Within DFT (r2SCAN), a (001)-oriented surface of rock salt thorium mononitride (7.7 Å thin film) is found to have a D(E) averaged from about 0.2 eV below to about 0.2 eV above E$_F$ of 0.347 states/eV per atom.
The (0001) surface of LuAl3 (P63/mmc) (4.6 Å film) was studied in DFT-PBEsol (remark: doubtful), where its D(E) averaged from about 0.2 eV below to about 0.2 eV above E$_F$ equals 0.734 states/eV per atom.
Within DFT (r2SCAN), a (101)-oriented surface of MnSi$_2$ (manganese disilicide) (I4/mcm) (5.4 Å thin film) (remark: doubtful) is found to have a D(E) averaged from about 0.2 eV below to about 0.2 eV above E$_F$ of 0.759 states/eV per atom.
Within DFT-PBE, L12 Ni$_3$Fe (Pm-3m) is found to have a D(E) averaged from about 0.2 eV below to about 0.2 eV above E$_F$ of 0.772 states/eV per atom, a spin polarization near the Fermi level of -60.17 % and a largest local spin magnetic moment μ$_{spin}$ of 2.895 μ_B. Experiment gives Ni3Fe (Pm-3m) an ordered moment of 2.97 μB (Cu3Au type, for Fe, ordered, neutron diffraction).
A (110)-oriented surface of LuYOsAg (F-43m) (4.8 Å thin film) was studied in DFT-PBEsol, where its D(E) averaged from about 0.2 eV below to about 0.2 eV above E$_F$ equals 0.588 states/eV per atom.
A (11-20)-oriented film of NbN (niobium nitride) (ca. 8 Å thick, outermost niobium exchanged for tantalum) was studied in DFT-PBE, where its D(E) averaged from about 0.2 eV below to about 0.2 eV above E$_F$ equals 0.443 states/eV per atom.
TiCoSi (P-62m) was studied in DFT (r2SCAN), where its D(E) averaged from about 0.2 eV below to about 0.2 eV above E$_F$ equals 0.677 states/eV per atom.
Within RPBE, a (0001)-oriented surface of NbC (niobium carbide) (P6$_3$/mmc) (8.9 Å thin film) is found to have a D(E) averaged from about 0.2 eV below to about 0.2 eV above E$_F$ of 0.418 states/eV per atom.
Within DFT (LDA), the (100) surface of CoFe (Cmmm) (7.0 Å film) is found to have a D(E) averaged from about 0.2 eV below to about 0.2 eV above E$_F$ of 1.092 states/eV per atom, a spin polarization near the Fermi level of -69.75 % and a largest local spin magnetic moment μ$_{spin}$ of 3.067 μ_B.
The (100) surface of Co2C (Pnnm) (8.6 Å film) was studied in WC, where its D(E) averaged from about 0.2 eV below to about 0.2 eV above E$_F$ equals 0.963 states/eV per atom, its spin polarization near the Fermi level equals -49.23 % and its largest local spin magnetic moment μ$_{spin}$ equals 0.928 μ_B.
Within RPBE, a (10-10)-oriented surface of WTiN$_2$ (P-3m1) (9.9 Å thin film) is found to have a D(E) averaged from about 0.2 eV below to about 0.2 eV above E$_F$ of 0.378 states/eV per atom.
LaCuSb$_2$ (P4/nmm) was studied in DFT-PBE, where its D(E) averaged from about 0.2 eV below to about 0.2 eV above E$_F$ equals 0.322 states/eV per atom.
A (001)-oriented surface of pyrite-type palladium diantimonide (6.5 Å thin film) was studied in DFT-PBEsol (remark: doubtful), where its D(E) averaged from about 0.2 eV below to about 0.2 eV above E$_F$ equals 0.285 states/eV per atom.
A (11-20)-oriented surface of Be$_2$Co$_4$GaGe (R-3m) (7.7 Å thin film) was studied in DFT-PBE, where its D(E) averaged from about 0.2 eV below to about 0.2 eV above E$_F$ equals 0.775 states/eV per atom.
Within DFT (r2SCAN), a (11-20)-oriented surface of ZrN (zirconium nitride) (P6$_3$/mmc) (11.1 Å thin film) is found to have a D(E) averaged from about 0.2 eV below to about 0.2 eV above E$_F$ of 0.535 states/eV per atom.
Within DFT (r2SCAN), AuAlTe$_2$ (P3m1) is found to have a D(E) averaged from about 0.2 eV below to about 0.2 eV above E$_F$ of 0.218 states/eV per atom and an avg. Fermi velocity v$_F$ of 3.111 10⁵ m/s.